Calculated properties

PET-MAD-S 1.6 (machine-learned potential) gives SnGeTe2 (space group Pm) (remark: doubtful: it includes the strain energy of another functional's geometry) an energy relative to the composition-weighted average of GeTe and SnTe in their P3m1 forms of 7.972 meV per atom.